Computed values

Crystal, Symmetry, Method, Result
As4Fe3Pt, "Pm, No. 6", r²SCAN, As 4p PDOS per atom integrated over occupied states 3.7; normalized first moment of the occupied As 4p projected density of states about E_F -4.43 eV
La2O7Pt2, "Fd-3m, No. 227", r²SCAN, La 5d PDOS per atom integrated over occupied states 1.1; centroid of the occupied La 5d PDOS (E_VBM = 0) -3.73 eV; La 4f PDOS per atom integrated over occupied states 0.2; centroid of the occupied La 4f PDOS (E_VBM = 0) -2.68 eV; Pt 5d PDOS per atom integrated over occupied states 7.7; centroid of the occupied Pt 5d PDOS (E_VBM = 0) -3.63 eV
lead vanadate fluorapatite (FO12Pb5V3), -, r²SCAN, Pb 6s PDOS per atom integrated over occupied states 1.9; centroid of the occupied Pb 6s PDOS (E_VBM = 0) -5.22 eV; Pb 6p PDOS per atom integrated over occupied states 0.8; centroid of the occupied Pb 6p PDOS (E_VBM = 0) -3.32 eV; V 3d PDOS per atom integrated over occupied states 3.0; centroid of the occupied V 3d PDOS (E_VBM = 0) -3.33 eV
Bi3Sr, "Pm-3m, No. 221", r2SCAN+rVV10, Bi 6s PDOS per atom integrated over occupied states 1.9; normalized first moment of the occupied Bi 6s projected density of states about E_F -10.81 eV; Bi 6p PDOS per atom integrated over occupied states 3.5; normalized first moment of the occupied Bi 6p projected density of states about E_F -2.50 eV
AsGePt, "P21/c, No. 14", r²SCAN, As 4s PDOS per atom integrated over occupied states 1.7; centroid of the occupied As 4s PDOS (E_VBM = 0) -11.35 eV; As 4p PDOS per atom integrated over occupied states 3.4; centroid of the occupied As 4p PDOS (E_VBM = 0) -3.76 eV
Cl4MnTl2, "P21/m, No. 11", r2SCAN+U+rVV10, Tl 6s PDOS per atom integrated over occupied states 2.0; centroid of the occupied Tl 6s PDOS (E_VBM = 0) -3.16 eV; Tl 6p PDOS per atom integrated over occupied states 0.7; Mn 3d PDOS per atom integrated over occupied states 5.2; centroid of the occupied Mn 3d PDOS (E_VBM = 0) -2.48 eV; Cl 3p PDOS per atom integrated over occupied states 5.5
Al4Ge2Mg2Rh, "I4/mmm, No. 139", r²SCAN, Rh 4d PDOS per atom integrated over occupied states 8.6; normalized first moment of the occupied Rh 4d projected density of states about E_F -3.83 eV; Al 3p PDOS per atom integrated over occupied states 2.1; normalized first moment of the occupied Al 3p projected density of states about E_F -4.64 eV; Ge 4s PDOS per atom integrated over occupied states 1.5; normalized first moment of the occupied Ge 4s projected density of states about E_F -8.95 eV
CoH3Zr, "Cmcm, No. 63", r²SCAN, Zr 4d PDOS per atom integrated over occupied states 3.1; normalized first moment of the occupied Zr 4d projected density of states about E_F -3.99 eV; Co 3d PDOS per atom integrated over occupied states 7.8; normalized first moment of the occupied Co 3d projected density of states about E_F -2.69 eV; H 1s PDOS per atom integrated over occupied states 1.2; normalized first moment of the occupied H 1s projected density of states about E_F -7.01 eV
AgNpO4, P21/c, r²SCAN, Ag 4d PDOS per atom integrated over occupied states 9.8; centroid of the occupied Ag 4d PDOS (E_VBM = 0) -1.93 eV; Np 6d PDOS per atom integrated over occupied states 1.7; centroid of the occupied Np 6d PDOS (E_VBM = 0) -4.53 eV; Np 5f PDOS per atom integrated over occupied states 3.6; centroid of the occupied Np 5f PDOS (E_VBM = 0) -2.89 eV
DyK3O8V2, "P-3m1, No. 164", r²SCAN, K 3p PDOS per atom integrated over occupied states 6.0; centroid of the occupied K 3p PDOS (E_VBM = 0) -11.41 eV; Dy 5d PDOS per atom integrated over occupied states 1.2; centroid of the occupied Dy 5d PDOS (E_VBM = 0) -2.54 eV; V 3d PDOS per atom integrated over occupied states 3.0; centroid of the occupied V 3d PDOS (E_VBM = 0) -2.75 eV
C14H14Br2N6O, "P-1, No. 2", r2SCAN+rVV10, C 2p PDOS per atom integrated over occupied states 2.7; centroid of the occupied C 2p PDOS (E_VBM = 0) -5.11 eV; H 1s PDOS per atom integrated over occupied states 0.6; centroid of the occupied H 1s PDOS (E_VBM = 0) -5.77 eV; O 2p PDOS per atom integrated over occupied states 5.0; centroid of the occupied O 2p PDOS (E_VBM = 0) -3.70 eV
K3PaF7, Cm, r²SCAN, F 2p PDOS per atom integrated over occupied states 5.6; centroid of the occupied F 2p PDOS (E_VBM = 0) -6.33 eV